Relaxed structures from a DFT study of interstitial Si near the interface of Si4O5N2 on Si(001)

They can include metastable forms and reference structures, such as a clean host or a free molecule. Learned potentials proposed many of the starting structures, and made any amorphous part.

A periodic cell (H6N22O54Si155), relaxed in r2SCAN:
237
Lattice="11.5491 0 0 0 11.5491 0 -0.5436 -0.5228 28.8671" pbc="T T T"
O 10.89 7.333 0.141
O 0.398 11.343 0.312
O 3.302 11.312 0.333
Si 9.284 3.839 0.532
O 5.146 6.031 0.579
Si 4.575 7.545 0.633
Si 4.947 11.261 0.623
Si 10.306 11.363 0.557
Si 5.171 3.294 0.834
Si 2.201 3.605 0.761
Si 9.456 7.459 1
Si 2.285 7.587 1.028
Si 1.849 11.352 1.131
Si 9.587 1.781 1.786
O 5.612 8.086 1.77
Si 5.492 5.247 2.022
Si 9.58 9.555 2.014
Si 5.504 1.459 2.121
Si 1.829 5.554 2.091
Si 9.414 5.508 2.197
Si 1.865 1.817 2.26
Si 5.57 9.663 2.263
Si 1.839 9.421 2.386
Si 7.617 1.706 3.233
Si 11.372 1.836 3.407
Si 11.42 5.549 3.437
Si 7.428 5.588 3.388
Si 7.638 9.636 3.398
Si 3.704 5.565 3.526
Si 11.376 9.425 3.54
Si 3.734 1.699 3.636
Si 3.731 9.546 3.722
Si 7.544 3.629 4.699
Si 7.544 7.584 4.688
Si 7.63 -0.073 4.801
Si 11.413 3.678 4.846
Si 11.398 7.473 4.829
Si 11.406 11.427 4.785
Si 3.75 3.667 4.902
Si 3.755 7.506 4.879
Si 3.698 11.419 5.045
Si 9.454 3.672 6.142
Si 9.447 7.506 6.131
Si 5.705 3.639 6.18
Si 1.792 3.652 6.207
Si 1.791 7.502 6.183
Si 5.703 7.53 6.172
Si 1.725 11.402 6.243
Si 5.719 11.406 6.202
Si 9.521 11.418 6.182
Si 5.721 5.583 7.51
Si 9.471 5.594 7.52
Si 1.784 9.441 7.527
Si 5.702 9.46 7.521
Si 9.502 9.452 7.495
Si 5.698 1.745 7.566
Si 1.79 1.755 7.587
Si 9.512 1.769 7.552
Si 1.804 5.585 7.552
Si 3.75 9.46 8.839
Si -0.118 1.746 8.928
Si 3.756 1.731 8.881
Si 7.601 1.73 8.925
Si -0.136 5.587 8.894
Si 3.776 5.571 8.855
Si 7.59 5.583 8.923
Si -0.124 9.447 8.877
Si 7.605 9.457 8.895
Si 3.771 3.643 10.231
Si -0.096 7.539 10.232
Si 3.792 7.523 10.171
Si 7.602 7.534 10.241
Si 3.761 11.361 10.231
Si 7.592 3.644 10.264
Si -0.105 3.656 10.268
Si -0.093 11.352 10.274
Si 7.6 11.359 10.295
Si 1.888 7.511 11.527
Si 1.869 -0.199 11.616
Si 5.646 -0.182 11.637
Si 9.54 -0.202 11.641
Si 1.855 3.627 11.589
Si 5.673 3.642 11.621
Si 9.512 3.594 11.598
Si 9.529 7.544 11.577
Si 5.673 7.56 11.589
Si 9.587 5.566 12.813
Si 1.917 5.587 12.867
Si 5.699 5.615 12.894
Si 1.954 9.394 12.934
Si 1.837 1.717 12.998
Si 5.65 1.73 13.02
Si 9.518 1.7 13.028
Si 9.508 9.43 13.002
Si 5.643 9.456 13.016
Si -0.035 5.476 14.127
Si 7.692 5.614 14.127
Si 0.001 9.298 14.174
Si 3.805 5.633 14.285
Si -0.088 1.638 14.368
Si 7.569 1.65 14.39
Si 3.74 1.777 14.416
Si 7.547 9.522 14.383
Si 3.779 9.422 14.487
Si 7.691 3.703 15.478
Si 0.016 7.367 15.467
Si 7.628 7.507 15.534
Si 0.079 3.662 15.623
Si -0.098 11.107 15.575
Si 3.811 3.77 15.729
Si 3.683 -0.135 15.803
Si 3.836 7.44 15.841
Si 7.472 -0.196 15.941
Si 9.613 7.232 16.727
Si 9.634 4.001 16.762
Si 5.855 4.36 16.767
H 1.609 1.64 16.92
Si 5.886 6.74 16.894
Si 1.792 6.877 16.915
Si 1.663 0.144 16.988
Si 1.911 4.377 17.021
Si 9.587 11.189 16.995
N 9.468 5.596 17.344
Si 5.441 -0.119 17.368
O 10.262 1.085 17.396
O 7.992 1.839 18.118
O 1.387 7.795 18.228
Si 9.588 2.259 18.315
O 6.144 3.84 18.327
O 5.156 10.047 18.253
N 9.769 7.779 18.398
O 9.431 10.382 18.418
O 2.012 3.707 18.529
O 6.299 6.969 18.466
N 5.408 1.225 18.568
Si 6.651 2.388 18.805
Si 9.707 6.145 18.922
Si 1.683 -0.035 19.353
Si 9.298 9.076 19.38
O 11.09 5.496 19.462
Si 4.278 9.912 19.639
N 3.365 -0.161 19.743
Si 1.684 8.382 19.705
O 3.296 8.633 19.706
Si 4.36 1.219 19.946
Si 7.11 7.141 19.856
N 0.947 1.564 19.967
Si 1.887 3.08 20.023
N 7.705 8.778 19.955
N 1.012 9.997 19.994
N 8.473 6.016 20.089
Si 10.774 1.613 20.285
O 7.049 2.442 20.368
N 3.407 2.539 20.637
O 1.221 7.151 20.723
O 10.485 0.095 20.77
Si 0.369 5.725 20.838
O 10.196 9.149 20.78
O 7.431 -0.207 20.908
O 1.276 4.337 20.95
H 6.112 6.908 20.899
O 5.326 9.728 20.852
Si 6.932 9.806 21.082
Si -0.242 10.294 21.134
Si 6.845 1.222 21.441
N 5.162 1.051 21.527
O 10.261 2.546 21.512
Si 8.934 5.686 21.717
N 10.666 5.856 22.04
H 2.612 0.697 22.193
Si 3.703 1.673 22.183
O 8.442 4.234 22.255
O 8.049 6.768 22.531
O 7.819 1.711 22.64
Si 9.058 2.776 22.581
O 7.256 9.308 22.602
O 0.431 10.484 22.612
Si 7.167 7.858 23.316
O 5.582 7.454 23.36
O 3.818 2.137 23.741
Si 10.89 6.184 23.719
H 1.105 4.669 23.778
O 9.752 2.677 24.017
O 10.748 7.776 24.042
Si 0.881 10.974 24.125
H 6.984 4.456 24.32
N 0.795 5.477 24.303
O 3.167 8.142 24.307
O 2.374 0.025 24.423
O -0.135 0.631 24.491
O 9.574 5.583 24.467
Si 4.641 7.551 24.674
N 7.769 7.789 24.92
Si 3.477 1.09 24.983
Si 10.408 1.721 25.125
N 0.797 9.547 25.074
N 7.039 4.996 25.173
Si 8.314 6.129 25.326
Si 10.839 8.79 25.314
O 4.824 0.3 25.43
O 4.533 6.072 25.378
O 9.72 9.948 25.427
Si 2.124 8.565 25.5
N 5.308 8.663 25.805
O 9.242 0.945 25.927
Si 1.296 5.589 25.957
Si 6.986 8.865 26.037
N 7.22 10.589 26.029
O -0.349 2.731 26.085
O 2.959 1.976 26.23
Si 5.667 5.189 26.175
O 1.736 7.131 26.165
Si 8.853 10.985 26.342
O 2.421 4.514 26.422
Si 5.871 -0.047 26.644
O 2.885 9.431 26.624
O 10.831 7.946 26.688
N 5.039 3.715 26.805
N 8.812 6.202 26.945
N -0.041 5.294 27.009
Si 3.349 3.338 27.058
Si 4.376 9.139 27.154
O 6.434 1.334 27.282
Si -0.394 3.658 27.4
O 6.241 6.07 27.424
Si 10.409 6.55 27.407
O 7.375 8.413 27.556
Si 6.025 2.78 27.927
N 5.05 10.561 27.866
O 9.154 10.804 27.923
Si 7.574 6.834 27.958
O 9.774 3.599 28.192
O 4.29 7.913 28.188
O 0.633 2.933 28.391
O 7.363 3.463 28.525
H 1.209 7.269 28.538
N 3.152 3.032 28.77

A periodic cell (H6N22O54Si155), relaxed in r2SCAN:
237
Lattice="11.5491 0 0 0 11.5491 0 -0.5436 -0.5228 28.8671" pbc="T T T"
O 10.892 7.314 0.148
O 0.399 11.344 0.305
O 3.305 11.316 0.331
Si 9.283 3.837 0.549
Si 10.306 11.379 0.534
O 5.156 6.027 0.582
Si 4.578 7.538 0.639
Si 4.949 11.259 0.621
Si 2.197 3.587 0.726
Si 5.185 3.291 0.831
Si 9.456 7.451 1.001
Si 2.284 7.58 1.021
Si 1.849 11.349 1.126
Si 9.582 1.78 1.795
O 5.602 8.08 1.786
Si 5.494 5.241 2.024
Si 9.577 9.56 1.991
Si 5.506 1.457 2.122
Si 1.816 5.539 2.066
Si 9.403 5.506 2.209
Si 1.859 1.816 2.251
Si 5.568 9.662 2.263
Si 1.838 9.417 2.378
Si 7.614 1.708 3.241
Si 11.371 1.838 3.409
Si 11.418 5.546 3.432
Si 7.42 5.59 3.4
Si 7.64 9.639 3.389
Si 3.693 5.556 3.51
Si 11.37 9.429 3.525
Si 3.731 1.704 3.627
Si 3.727 9.548 3.718
Si 7.538 3.632 4.71
Si 7.543 7.59 4.688
Si 7.629 -0.074 4.801
Si 11.412 3.681 4.849
Si 11.396 7.476 4.819
Si 11.405 11.425 4.781
Si 3.747 3.668 4.9
Si 3.754 7.501 4.861
Si 3.696 11.424 5.037
Si 9.453 3.677 6.147
Si 9.447 7.51 6.128
Si 5.697 3.646 6.191
Si 1.792 3.653 6.21
Si 1.796 7.501 6.165
Si 5.697 7.534 6.165
Si 1.726 11.401 6.237
Si 5.716 11.41 6.198
Si 9.52 11.42 6.182
Si 1.808 5.594 7.549
Si 5.713 5.597 7.519
Si 9.47 5.603 7.523
Si 1.798 9.434 7.511
Si 5.699 9.463 7.514
Si 9.501 9.453 7.496
Si 5.692 1.746 7.569
Si 1.791 1.751 7.584
Si 9.51 1.77 7.554
Si 3.754 9.463 8.839
Si -0.115 1.746 8.925
Si 3.751 1.726 8.888
Si 7.597 1.732 8.925
Si -0.13 5.6 8.89
Si 3.768 5.589 8.872
Si 7.588 5.597 8.928
Si -0.108 9.439 8.853
Si 7.597 9.46 8.895
Si 3.773 3.646 10.227
Si 3.782 7.547 10.197
Si -0.096 7.553 10.231
Si -0.071 11.334 10.248
Si 3.76 11.353 10.242
Si -0.088 3.665 10.252
Si 7.591 3.652 10.258
Si 7.592 7.546 10.257
Si 7.593 11.36 10.297
Si 1.866 -0.194 11.627
Si 1.864 3.649 11.591
Si 5.673 3.639 11.619
Si 9.527 3.602 11.568
Si 1.87 7.563 11.553
Si 5.664 7.558 11.62
Si 9.532 7.565 11.578
Si 9.565 11.306 11.595
Si 5.641 -0.185 11.656
Si 9.598 5.576 12.785
Si 9.598 1.665 12.93
Si 1.935 5.623 12.853
Si 5.687 5.594 12.914
Si 1.877 1.732 12.995
Si 5.669 1.737 13.031
Si 1.889 9.435 13.004
Si 9.492 9.439 13.031
Si 5.631 9.456 13.05
Si -0.021 5.541 14.088
Si 7.704 5.576 14.1
Si 7.678 1.542 14.263
Si -0.058 1.69 14.339
Si 3.789 5.659 14.315
Si -0.068 9.396 14.294
Si 3.756 1.816 14.447
Si 7.536 9.483 14.43
Si 3.752 9.453 14.508
Si 7.891 3.576 15.302
Si 0.105 3.723 15.549
Si -0.041 7.387 15.484
Si 7.593 7.425 15.542
Si -0.165 -0.277 15.681
Si 3.684 -0.1 15.818
Si 3.617 3.818 15.766
Si 7.484 -0.194 15.943
Si 3.792 7.477 15.865
O 6.509 3.488 16.175
Si 9.719 3.866 16.701
Si 9.562 7.099 16.732
Si 5.825 6.763 16.939
Si 1.735 6.9 16.924
Si 1.675 0.185 17.021
H 1.638 1.684 17.003
Si 1.789 4.426 17.049
Si 5.481 4.421 17.013
Si 9.539 -0.171 17.121
Si 5.444 -0.061 17.386
N 9.439 5.442 17.372
Si 9.547 1.969 18.096
O 7.89 2.105 18.124
O 1.344 7.817 18.238
O 5.175 10.089 18.256
N 9.709 7.691 18.381
O 9.511 10.338 18.414
O 1.925 3.721 18.54
O 6.298 7.043 18.484
N 5.377 1.274 18.585
O 5.854 3.954 18.558
Si 6.55 2.516 18.868
Si 9.674 6.062 18.933
Si 1.685 -0.055 19.371
Si 9.324 9.03 19.361
O 11.08 5.474 19.475
Si 4.289 9.906 19.634
Si 1.69 8.371 19.715
O 3.305 8.622 19.675
N 3.363 -0.178 19.755
N 0.912 1.532 19.948
Si 7.117 7.153 19.875
Si 4.333 1.217 19.959
Si 1.835 3.062 20.027
N 7.733 8.783 19.968
N 1.029 9.983 20.016
N 8.447 5.987 20.108
Si 10.717 1.52 20.155
O 6.974 2.473 20.424
N 3.359 2.522 20.639
O 1.236 7.125 20.723
O 10.477 0.051 20.806
Si 0.36 5.71 20.847
O 10.24 9.083 20.755
O 5.336 9.702 20.844
O 7.401 -0.191 20.903
H 6.116 6.931 20.918
O 1.25 4.312 20.977
Si 6.942 9.81 21.082
Si -0.237 10.254 21.148
O 10.087 2.545 21.253
N 5.115 1.033 21.548
Si 6.797 1.225 21.461
Si 8.925 5.672 21.733
N 10.659 5.846 22.047
H 2.548 0.706 22.204
Si 3.654 1.664 22.19
O 8.433 4.229 22.287
Si 9.041 2.746 22.486
O 8.056 6.769 22.543
O 7.265 9.313 22.605
O 0.43 10.444 22.631
O 7.792 1.702 22.653
Si 7.175 7.862 23.321
O 5.591 7.456 23.364
O 3.785 2.126 23.747
Si 10.891 6.168 23.725
O 9.891 2.6 23.835
H 1.128 4.675 23.766
O 10.744 7.759 24.052
Si 0.907 10.936 24.135
H 6.995 4.449 24.314
N 0.8 5.467 24.304
O 3.175 8.128 24.316
O 2.41 -0.03 24.425
O -0.076 0.603 24.537
O 9.58 5.561 24.477
Si 4.65 7.541 24.679
N 7.778 7.781 24.926
Si 3.482 1.066 24.986
Si 10.419 1.705 25.056
N 0.808 9.516 25.087
N 7.046 4.984 25.171
Si 8.319 6.117 25.328
Si 10.844 8.773 25.321
O 4.842 0.297 25.425
O 4.541 6.06 25.376
O 9.731 9.937 25.425
Si 2.134 8.541 25.514
O 9.207 0.944 25.806
N 5.317 8.65 25.813
O -0.435 2.754 26.05
Si 1.304 5.57 25.956
Si 6.996 8.854 26.043
N 7.225 10.576 26.027
O 2.964 1.946 26.239
Si 5.673 5.175 26.171
O 1.752 7.108 26.178
Si 8.857 10.998 26.304
O 2.428 4.49 26.409
Si 5.881 -0.056 26.643
O 2.892 9.411 26.637
O 10.834 7.933 26.698
N 5.047 3.699 26.8
N 8.818 6.186 26.949
N -0.032 5.281 27.01
Si 3.356 3.317 27.052
Si 4.386 9.129 27.16
O 6.447 1.322 27.285
Si -0.396 3.644 27.387
O 6.246 6.059 27.42
Si 10.415 6.533 27.412
O 7.387 8.403 27.562
Si 6.04 2.772 27.922
N 5.056 10.556 27.866
O 9.175 10.879 27.89
Si 7.578 6.82 27.959
O 4.308 7.908 28.2
O 0.675 2.893 28.315
O 9.82 3.605 28.257
O 7.388 3.454 28.5
H 1.213 7.274 28.531
N 3.167 3.024 28.768

A periodic cell (H6N22O54Si155, charge -1, net moment 1 μB), relaxed in r2SCAN:
237
Lattice="11.5491 0 0 0 11.5491 0 -0.5436 -0.5228 28.8671" pbc="T T T"
O 10.874 7.33 0.157
O 0.38 11.343 0.31
O 3.28 11.313 0.324
Si 9.275 3.829 0.521
O 5.12 6.032 0.576
Si 4.554 7.549 0.629
Si 4.925 11.264 0.626
Si 10.291 11.34 0.598
Si 5.163 3.293 0.836
Si 2.201 3.606 0.777
Si 9.437 7.46 1.014
Si 2.269 7.594 1.04
Si 1.831 11.357 1.134
O 5.607 8.099 1.744
Si 9.571 1.78 1.786
Si 5.476 5.251 2.021
Si 9.567 9.548 2.047
Si 5.49 1.461 2.122
Si 1.819 5.559 2.099
Si 9.4 5.498 2.192
Si 1.852 1.821 2.267
Si 5.559 9.668 2.26
Si 1.823 9.43 2.396
Si 7.601 1.72 3.23
Si 11.356 1.845 3.407
Si 7.412 5.597 3.384
Si 11.404 5.556 3.438
Si 7.618 9.642 3.408
Si 3.693 5.576 3.531
Si 3.723 1.711 3.638
Si 11.366 9.428 3.56
Si 3.722 9.555 3.722
Si 7.521 3.643 4.703
Si 7.531 7.592 4.696
Si 7.618 -0.057 4.801
Si 11.384 7.477 4.844
Si 11.389 11.439 4.79
Si 3.733 3.679 4.908
Si 11.394 3.688 4.85
Si 3.741 7.52 4.886
Si 3.688 11.431 5.046
Si 9.433 3.689 6.146
Si 9.431 7.521 6.142
Si 1.774 3.669 6.213
Si 5.686 3.663 6.191
Si 1.779 7.52 6.192
Si 5.689 7.551 6.178
Si 1.709 11.418 6.239
Si 5.708 11.427 6.202
Si 9.504 11.434 6.188
Si 5.7 5.609 7.518
Si 9.456 5.611 7.524
Si 1.766 9.465 7.528
Si 5.689 9.487 7.521
Si 9.484 9.472 7.498
Si 1.771 1.768 7.586
Si 5.683 1.764 7.568
Si 9.493 1.787 7.554
Si 1.79 5.604 7.557
Si 3.732 9.504 8.835
Si 3.738 1.742 8.876
Si -0.138 1.766 8.93
Si 7.584 1.752 8.931
Si -0.151 5.611 8.897
Si 3.758 5.606 8.867
Si 7.573 5.613 8.929
Si -0.144 9.475 8.88
Si 7.587 9.486 8.902
Si 3.754 3.656 10.212
Si -0.116 7.569 10.235
Si 3.766 7.579 10.166
Si -0.116 -0.171 10.285
Si 3.746 -0.16 10.254
Si 7.581 -0.165 10.31
Si -0.118 3.68 10.267
Si 7.572 3.672 10.265
Si 7.582 7.566 10.25
Si 1.868 7.57 11.524
Si 1.844 -0.165 11.629
Si 9.497 3.631 11.594
Si 1.848 3.653 11.573
Si 5.642 3.654 11.607
Si 5.641 7.616 11.581
Si 9.513 7.585 11.583
Si 5.635 -0.153 11.666
Si 9.519 -0.172 11.658
Si 1.923 5.628 12.82
Si 5.612 5.648 12.831
Si 9.56 5.604 12.811
Si 9.499 1.743 13.028
Si 1.825 1.761 12.999
Si 5.647 1.765 13.045
Si 1.922 9.437 12.961
Si 9.497 9.463 13.026
Si 5.642 9.487 13.055
Si 7.585 5.653 14.03
Si -0.012 5.543 14.072
Si -0.024 9.375 14.23
Si 3.766 5.666 14.295
Si -0.106 1.726 14.362
Si 7.577 1.704 14.426
Si 3.722 1.804 14.422
Si 7.558 9.546 14.434
Si 3.757 9.444 14.506
Si 7.597 3.809 15.443
Si 0.018 7.399 15.462
Si 7.589 7.472 15.504
Si 0.02 3.756 15.6
Si -0.093 11.234 15.593
Si 3.738 3.793 15.734
Si 3.686 -0.108 15.807
Si 3.803 7.464 15.874
Si 7.527 -0.148 15.982
Si 9.553 4.51 16.502
Si 9.587 6.948 16.571
Si 5.768 4.385 16.775
Si 5.861 6.739 16.906
Si 1.682 0.187 17.018
H 1.646 1.682 17.003
Si 1.756 6.873 16.951
Si 9.656 -0.284 17.054
Si 1.845 4.384 17.057
Si 5.473 -0.104 17.339
O 10.207 1.197 17.621
O 7.981 2.019 18.049
N 9.558 4.11 18.223
O 5.205 10.043 18.206
O 9.628 10.045 18.196
O 6.035 3.868 18.347
N 9.594 7.271 18.297
O 1.346 7.751 18.295
Si 9.518 2.391 18.548
O 6.313 6.866 18.486
N 5.429 1.225 18.552
O 1.954 3.692 18.566
Si 6.623 2.438 18.791
Si 9.69 5.666 19.011
Si 9.382 8.769 19.204
Si 1.715 -0.068 19.379
O -0.331 5.568 19.53
Si 4.337 9.874 19.592
N 3.41 -0.207 19.72
Si 1.748 8.338 19.746
O 3.358 8.589 19.653
Si 4.382 1.186 19.922
Si 7.165 7.037 19.852
N 7.795 8.672 19.866
N 0.948 1.518 20.033
N 1.099 9.956 20.031
Si 1.881 3.05 20.061
N 8.465 5.873 20.188
O 7.074 2.408 20.349
Si 10.776 1.532 20.374
O 10.456 -0.045 20.628
N 3.418 2.488 20.629
O 10.323 8.939 20.582
O 7.472 -0.263 20.818
O 1.338 7.132 20.825
O 5.414 9.655 20.775
Si 0.441 5.727 20.92
H 6.17 6.899 20.917
O 1.318 4.305 21.027
Si 7.026 9.728 20.981
Si -0.25 10.181 21.056
Si 6.872 1.153 21.39
N 5.193 0.999 21.496
O 10.351 2.316 21.735
Si 8.949 5.596 21.798
N 10.69 5.816 22.089
H 2.673 0.596 22.168
Si 3.731 1.606 22.163
O 8.511 4.117 22.302
O 7.347 9.228 22.507
O 7.822 1.599 22.623
O 8.033 6.653 22.609
O 0.326 10.437 22.584
Si 9.067 2.652 22.672
O 5.578 7.484 23.348
Si 7.177 7.825 23.303
O 3.816 2.087 23.715
H 1.121 4.663 23.809
Si 10.894 6.158 23.76
O 10.721 7.751 24.068
Si 0.827 10.945 24.087
O 9.617 2.609 24.166
H 7.002 4.42 24.348
N 0.807 5.471 24.333
O 3.155 8.134 24.297
O 2.317 0.021 24.394
O -0.191 0.596 24.48
O 9.581 5.549 24.506
Si 4.635 7.553 24.665
N 7.756 7.782 24.919
Si 3.444 1.062 24.967
N 0.777 9.527 25.053
Si 10.401 1.676 25.206
N 7.036 4.987 25.183
Si 8.308 6.121 25.336
Si 10.825 8.771 25.332
O 4.784 0.265 25.425
O 4.535 6.07 25.361
Si 2.114 8.562 25.491
O 9.702 9.922 25.463
N 5.29 8.665 25.799
Si 1.299 5.59 25.985
Si 6.968 8.858 26.032
N 7.208 10.585 26.032
O 9.3 0.9 26.09
O -0.304 2.712 26.094
O 2.944 1.975 26.203
Si 5.658 5.184 26.174
O 1.742 7.134 26.177
O 2.421 4.514 26.44
Si 8.841 10.939 26.409
Si 5.847 -0.057 26.64
O 2.872 9.446 26.601
O 10.841 7.935 26.709
N 5.028 3.709 26.798
N -0.046 5.289 27.024
N 8.803 6.21 26.955
Si 3.342 3.323 27.058
Si 4.355 9.14 27.15
O 6.407 1.331 27.261
Si -0.393 3.648 27.408
O 6.229 6.067 27.423
Si 10.4 6.542 27.426
O 7.347 8.407 27.552
Si 6.013 2.775 27.925
N 5.031 10.556 27.866
Si 7.558 6.834 27.968
O 9.099 10.695 27.983
O 9.757 3.577 28.164
O 4.253 7.902 28.167
O 0.62 2.935 28.416
O 7.356 3.456 28.505
H 1.191 7.283 28.55
N 3.144 3.016 28.764

A periodic cell (H6N22O54Si155, charge -1, net moment 1 μB), relaxed in r2SCAN:
237
Lattice="11.5491 0 0 0 11.5491 0 -0.5436 -0.5228 28.8671" pbc="T T T"
O 10.881 7.35 0.137
O 0.388 11.338 0.307
O 3.283 11.305 0.33
Si 9.269 3.834 0.536
O 5.119 6.031 0.58
Si 4.551 7.547 0.637
Si 4.927 11.262 0.634
Si 10.297 11.36 0.566
Si 5.153 3.292 0.835
Si 2.196 3.604 0.768
Si 9.451 7.462 1.01
Si 2.267 7.587 1.044
Si 1.834 11.351 1.138
Si 9.573 1.779 1.79
O 5.607 8.095 1.751
Si 5.476 5.247 2.024
Si 9.568 9.558 2.026
Si 5.488 1.461 2.124
Si 1.821 5.551 2.102
Si 9.407 5.505 2.2
Si 1.854 1.816 2.264
Si 5.561 9.664 2.268
Si 1.825 9.424 2.4
Si 7.601 1.708 3.236
Si 11.359 1.835 3.409
Si 11.409 5.549 3.445
Si 7.415 5.593 3.387
Si 7.625 9.635 3.408
Si 3.694 5.567 3.537
Si 3.721 1.7 3.642
Si 11.362 9.426 3.554
Si 3.723 9.545 3.73
Si 7.53 3.634 4.703
Si 7.537 7.585 4.703
Si 7.618 -0.072 4.813
Si 11.389 7.474 4.846
Si 11.394 11.43 4.796
Si 3.737 3.667 4.911
Si 11.4 3.677 4.853
Si 3.744 7.509 4.895
Si 3.69 11.419 5.055
Si 9.441 3.673 6.149
Si 9.438 7.506 6.15
Si 5.694 3.643 6.189
Si 1.778 3.653 6.218
Si 1.782 7.51 6.203
Si 5.695 7.534 6.188
Si 5.708 11.403 6.22
Si 9.51 11.418 6.195
Si 1.712 11.404 6.253
Si 5.711 5.584 7.521
Si 9.469 5.592 7.529
Si 1.774 9.452 7.548
Si 5.69 9.46 7.547
Si 9.495 9.455 7.508
Si 5.691 1.75 7.576
Si 1.778 1.755 7.599
Si 9.503 1.773 7.559
Si 1.795 5.586 7.561
Si -0.132 1.748 8.942
Si 3.747 1.73 8.889
Si 7.597 1.732 8.936
Si -0.141 5.583 8.908
Si 3.767 5.572 8.867
Si 7.586 5.584 8.93
Si -0.136 9.45 8.901
Si 3.733 9.471 8.871
Si 7.603 9.463 8.915
Si 3.76 3.639 10.239
Si 3.752 7.521 10.188
Si 3.778 -0.169 10.268
Si 7.608 -0.181 10.318
Si 7.591 3.648 10.275
Si -0.109 3.657 10.289
Si -0.107 7.535 10.251
Si 7.597 7.533 10.254
Si -0.1 11.361 10.299
Si 1.87 -0.199 11.626
Si 1.85 3.611 11.608
Si 5.664 3.648 11.617
Si 9.508 3.603 11.62
Si 1.858 7.47 11.57
Si 9.523 7.531 11.598
Si 5.647 7.596 11.567
Si 9.537 -0.188 11.681
Si 5.675 -0.148 11.684
Si 5.614 5.647 12.834
Si 1.835 5.534 12.936
Si 9.547 5.562 12.861
Si 1.976 9.387 12.921
Si 1.863 1.709 13.022
Si 9.516 9.421 13.014
Si 5.663 9.467 13.033
Si 9.546 1.725 13.069
Si 5.707 1.778 13.074
Si 7.571 5.691 14.06
Si 0.03 9.269 14.15
Si -0.124 5.366 14.254
Si 3.772 5.641 14.288
Si -0.055 1.614 14.408
Si 3.774 1.78 14.432
Si 7.568 9.521 14.412
Si 7.639 1.761 14.486
Si 3.79 9.435 14.488
Si 0.066 7.343 15.44
Si 7.57 3.904 15.515
Si 7.627 7.485 15.565
Si -0.061 11.059 15.561
Si 3.803 3.778 15.724
Si 3.728 -0.129 15.818
Si 0.099 3.528 15.834
Si 3.843 7.457 15.836
Si 7.528 -0.171 15.935
Si 9.677 7.093 16.645
Si 5.757 4.397 16.828
H 1.596 1.614 16.93
Si 9.24 4.759 16.91
Si 5.855 6.754 16.934
Si 1.817 6.873 16.909
Si 1.693 0.116 16.986
Si 1.964 4.378 17.038
Si 9.625 11.037 16.971
N 10.413 3.463 17.074
Si 5.526 -0.129 17.35
O 10.326 0.821 17.612
O 8.201 2.215 17.953
Si 9.85 2.258 18.16
O 1.383 7.836 18.186
O 5.238 10.031 18.237
O 9.444 10.055 18.261
O 6.105 3.838 18.372
N 9.622 7.45 18.378
N 5.583 1.216 18.541
O 2.112 3.7 18.541
O 6.207 6.94 18.531
Si 6.81 2.433 18.747
Si 9.466 5.825 18.934
Si 1.752 -0.037 19.348
Si 9.297 8.843 19.322
O 10.946 5.351 19.473
Si 4.33 9.899 19.605
N 3.456 -0.146 19.679
Si 1.701 8.371 19.677
O 3.32 8.63 19.676
Si 4.469 1.235 19.887
Si 7.024 7.074 19.922
N 1.022 1.549 19.979
Si 1.947 3.071 20.025
N 7.719 8.668 19.979
N 1.076 9.996 19.996
Si 10.838 1.628 20.226
N 8.321 5.91 20.192
O 7.269 2.35 20.294
O 10.493 0.078 20.603
N 3.478 2.524 20.622
O 1.177 7.103 20.633
O 10.251 9.079 20.669
Si 0.303 5.681 20.783
O 5.363 9.704 20.833
O 7.508 -0.286 20.863
O 1.272 4.324 20.919
H 6.017 6.925 20.972
Si -0.252 10.285 21.047
Si 6.972 9.748 21.067
Si 6.959 1.162 21.376
N 5.276 1.068 21.46
O 10.296 2.49 21.496
Si 8.889 5.631 21.776
N 10.636 5.832 22.034
H 2.772 0.583 22.137
Si 3.8 1.625 22.139
O 8.449 4.164 22.312
O 7.892 1.62 22.617
Si 9.104 2.714 22.576
O 8.018 6.711 22.606
O 7.278 9.278 22.601
O 0.354 10.509 22.564
Si 7.155 7.845 23.343
O 5.567 7.464 23.374
O 3.858 2.091 23.699
H 1.16 4.736 23.738
Si 10.875 6.178 23.71
O 9.786 2.648 24.016
O 10.708 7.775 24.013
Si 0.858 10.96 24.079
H 6.995 4.429 24.344
N 0.783 5.487 24.301
O 3.155 8.131 24.304
O 2.354 0.02 24.37
O -0.142 0.605 24.508
O 9.575 5.578 24.489
Si 4.627 7.548 24.688
Si 3.468 1.07 24.949
N 7.751 7.786 24.947
N 0.782 9.528 25.024
Si 10.413 1.701 25.143
N 7.033 4.991 25.183
Si 8.306 6.124 25.339
Si 10.818 8.783 25.288
O 4.799 0.27 25.425
O 4.526 6.067 25.384
O 9.705 9.944 25.423
Si 2.106 8.559 25.489
N 5.286 8.662 25.818
O 9.232 0.936 25.936
Si 1.283 5.588 25.957
N 7.204 10.583 26.04
O -0.35 2.716 26.102
Si 6.964 8.86 26.06
O 2.949 1.98 26.18
Si 5.659 5.183 26.183
O 1.731 7.129 26.169
O 2.407 4.509 26.412
Si 8.84 10.976 26.35
Si 5.848 -0.056 26.648
O 2.858 9.443 26.605
O 10.823 7.935 26.66
N 5.027 3.709 26.801
Si 3.335 3.326 27.043
N -0.055 5.292 27.005
N 8.8 6.204 26.957
Si 4.342 9.143 27.159
O 6.408 1.331 27.272
Si -0.407 3.657 27.408
O 6.23 6.067 27.431
Si 10.399 6.552 27.407
O 7.351 8.409 27.577
Si 6.009 2.775 27.931
N 5.025 10.559 27.87
O 9.145 10.789 27.928
Si 7.562 6.829 27.976
O 9.756 3.596 28.189
O 4.243 7.908 28.18
O 0.619 2.942 28.403
O 7.353 3.455 28.515
H 1.197 7.273 28.551
N 3.138 3.017 28.752
